Task: estimate the r²SCAN+rVV10//rev-vdW-DF2 result for NH* + O* → OH* + N* on NiAl (100), Al-terminated surface (remark: the same calculation in rev-vdW-DF2 missed its lab check).
Answer: activation energy E$_{a}$ (reference: reactants adsorbed separately) 1.12 eV

Task: estimate the DFT (r2SCAN) result for an O atom (bonded to 1 Ga and 3 Zn; 3.14 Å from the defect) at an O vacancy (charge 0; the missing O was bonded to 4 Zn; nearest metals Zn at 1.6 Å, Zn at 1.7 Å, Zn at 1.9 Å, Zn at 2.4 Å and Zn at 3.1 Å) in amorphous Ga-Zn-O with Ga:Zn = 1:5 (remark: such values missed their lab check; a learned potential made the glass).
Answer: ¹⁷O quadrupolar coupling constant C_Q 2.62 MHz and EFG asymmetry parameter η 0.65

Task: estimate the HSEsol result for Ga-site Si adjacent to Ga-site Ca in beta-gallia (lowest-energy configuration for each charge state) (remark: the supercell may bias an open shell's anisotropy; not checked against measurements).
Answer: strain derivative of the defect formation energy, dE_f/dε, for biaxial tension in the (001) plane, q = +1, E$_{F}$ at the VBM -167 meV/% and ∂E$_{form}$/∂ε for [100] uniaxial loading with free lateral relaxation, tensile strain positive, charge +1, Fermi energy at the VBM -46 meV/%

Task: estimate the DFT (r2SCAN) result for an In atom (bonded to 5 O; 2.82 Å from the defect) at interstitial H (charge -1; as a hydroxyl; nearest metals Ga at 2.4 Å, Zn at 2.5 Å, Ga at 2.8 Å, In at 2.8 Å and Zn at 3.0 Å) in In-Ga-Zn oxide (amorphous, 1:4:1 metal atomic ratio) (remark: such values missed their lab check, which had only other elements; a learned potential made the glass; metals trap two of the electrons, and in HSE06 such forms are almost never as stable as charge +1).
Answer: ¹¹⁵In nuclear quadrupole coupling constant (C_Q) -141 MHz and EFG asymmetry parameter η 0.84

Q: What does DFT-PBEsol give for the band of the wag of NH2 bonded to two Si (mixed with the twist of NH2 bonded to two Si; one mode per cell) at the reacting site before the step N-MoCl4* + NH3 → N-MoCl3(NH2)* + HCl (earlier: MoCl5 binds at N-H and loses Cl as HCl; one surface proton had also moved) on β-Si$_{3}$N$_{4}$(0001) functionalized with NH$_{2}$ at 6.0/nm² and NH at 6.0/nm² (slab model with a cell area of 1.5 nm²) (remark: such values missed their lab check in r2SCAN+rVV10)?
A: The harmonic frequency ω is 1247 cm^-1.

Q: What does r²SCAN ΔSCF give for an In atom (neighbours O at 2.02, 2.05, 2.06, 2.22 and 2.30 Å; nearest metal Zn at 2.84 Å; 3.43 Å from the defect) at an O vacancy (charge +2; the missing O was bonded to 2 In and 2 Zn; nearest metals In at 2.2 Å, Zn at 2.5 Å, Zn at 2.5 Å, Zn at 2.9 Å and Zn at 3.2 Å) in amorphous In-Ga-Zn oxide (In:Ga:Zn = 5:1:6) (remark: not checked against measurements; a learned potential made the glass; includes a lasting rearrangement of the glass; without the cell's charged background, about 0.2 eV higher per unit of positive charge)?
A: The In 3d XPS binding energy shift vs. the mean over In atoms in the defect-free film is 0.23 eV.

Task: estimate the DD-PBE0 on HSE06 geometries result for Si-site Mn in 3C-carborundum (3C polytype, charge +1, spin 1, about Td symmetry, nucleus: C with 4 Si at 1.88 to 1.89 Å, 4.75 Å from the atom with the most spin, mean of 12 alike) (remark: may be spin-contaminated).
Answer: isotropic ¹³C hyperfine coupling constant -0.09 MHz, dipolar ¹³C hyperfine coupling constant T (A∥ = a$_{iso}$ + 2T) -0.29 MHz and Voronoi spin population of the atom -0.008 electrons

Task: estimate the ωB97M-V/C-PCM//B3LYP-D4 result for the aqueous cleavage of the Si-O bond of SiH(GeH3)2-OH (a cluster model of SiGe) by water (helped by H3PO4) (3 further explicit waters, etchant at 1 mol/L, associative path) (remark: this method missed its lab check; in ωB97M-V/SMD it lies below a neighboring minimum, so is no barrier from that side).
Answer: Gibbs free energy ΔG at 25 °C of the second transition state, in which the Si–O bond breaks and H is transferred, referenced to infinitely separated reactants 61.3 kJ/mol